| compound | case | theory | remark | equilibrium charge state for any Fermi level position in the Si gap [e] |
|---|---|---|---|---|
| an O vacancy near the interface of HfO2/SiO2 on Si(001) (model 2) | 2.6 Å into the amorphous SiO2 from interface 1, the upper (001) face of Si against SiO2 | r2SCAN | one site in one model; shallow levels aren't counted | 0.00 |
| Hf on Si's site near the interface of SiO2 on Si(001) (model 3) | 1.7 Å from interface 2 in a-SiO2, coordinated by 4 O | TASK | one site in one model; shallow levels aren't counted | 0.00 |